Computed values

Compound & Space group & Case & Functional & Remark & Result & measured \\
\hline
GeSiCSn & P3m1, trigonal & -2% (0001) biaxial strain & optB88-vdW & - & cell volume per atom 19 Å³/atom & - \\
cubic thorium(IV) oxide & - & - & DFT-PBEsol & - & harmonic mean of the directional hole effective masses 1.189 m_e & - \\
LiI & Fm-3m & at 2 GPa & PW91 & - & computed bandgap 4.4 eV & LiI (rock salt, Fm-3m) at ambient pressure: band gap 6.1 eV (mostly low-temperature values) \\
ordered Sc0.6In0.4N & I4/mmm, tetragonal & +0.5% (001) biaxial strain & PET-MAD-S 1.6 (machine-learned potential) & - & energy relative to the unstrained structure 0.652 meV/atom; average in-plane normal stress (+ tensile, − compressive) 1.750 GPa & - \\
Sn2CO6 & C2, monoclinic & - & HSEsol & - & computed bandgap 3.0 eV & - \\
Ta3NbC4 & Cmmm & - & PET-OMat-S (machine-learned potential) & - & lowest optical phonon frequency at Γ (imaginary shown as negative) 81.44 cm^-1 & - \\
stannite-type copper zinc tin selenide & - & -1.6% (001) biaxial strain & DFT-r2SCAN & - & computed bandgap 0.0 eV & unstrained Cu2ZnSnSe4 (tetragonal, I-4): band gap 1.0 eV \\
HfZrGe2O8 & Cm & - & DFT-PBEsol & doubtful & conduction-band effective mass 0.92 m_e & - \\
ordered W0.75Mo0.25O3 & Pmm2, orthorhombic & under uniaxial strain of -3% in the [010] direction & DFT-PBEsol & doubtful & energy relative to the unstrained structure 8.645 meV/atom & - \\
HfPtPd2Ge2 & P2/m, monoclinic & - & PET-OMAD-S (machine-learned potential) & without LO-TO splitting & highest Γ-point phonon frequency 222 cm^-1 & - \\
Cr3SnO8 & Pmmm, orthorhombic & - & DFT-PBE & - & total magnetic moment per atom 0.5 Bohr magnetons per atom & - \\
NbW2ReS8 & Pmm2, orthorhombic & under uniaxial strain of -0.8% in the [001] direction & HSE06@PBE & - & computed bandgap 1.1 eV & - \\
BiSbS3 & - & nanosheet & HSE03 & - & computed lowest direct band-gap energy E_dir 1.548 eV & - \\
BaV4O8 & C2/m & - & PBE+U & - & total magnetic moment per atom 0.2 Bohr magnetons per atom & - \\
MgZn5STe5 & P3m1 & - & DFT-PBEsol & - & incompressibility 49 GPa & - \\
Ba3Sn2 & P43212, tetragonal & under uniaxial strain of -1% in the [001] direction & DFT-r2SCAN & - & cell volume per atom 40 Å³/atom & - \\
antifluorite sodium monoxide & - & +3% shear deformation between [001] and [110] & HSE06@PBE & - & computed lowest direct band-gap energy E_dir 3.481 eV & - \\
WSiAs & P4/nmm & - & DFT-PBE & - & cell volume per atom 16 Å³/atom & - \\
rhenium tetraboride & Immm, orthorhombic & +1.5% (010) biaxial strain & MACE-MPA-0 (machine-learned potential) & - & energy relative to the unstrained structure 7.199 meV/atom; average in-plane normal stress (+ tensile, − compressive) 9.040 GPa & - \\
ordered K0.5Li0.5TaO3 & R32, rhombohedral & - & MACE-MPA-0 (machine-learned potential) & without LO-TO splitting & highest Γ-point phonon frequency 907 cm^-1 & - \\
PbSiGe6 & Amm2, orthorhombic & under uniaxial strain of -1.6% in the [010] direction & PBEsol+D3 & - & energy relative to the unstrained structure 1.897 meV/atom; σ (uniaxial, tension positive) -1.640 GPa & - \\
AlB3N4 & Pmm2 & - & rev-vdW-DF2 & - & computed bandgap 2.6 eV & - \\
Hf2Ta5C7 & I4/mmm, tetragonal & under uniaxial strain of +1% in the [110] direction & DFT-PBE & - & cell volume per atom 12 Å³/atom & - \\
TaRuIrCo & Pmmm, orthorhombic & - & DFT-r2SCAN & - & maximum first-shell Ir–neighbour separation r_max 2.708 Å & - \\